First-principles data

Compound	Space group	Theory	Largest spin magnetic moment in an atom-centered sphere [Bohr magnetons]
GeIrV2	P21/m	DFT-r2SCAN	1.12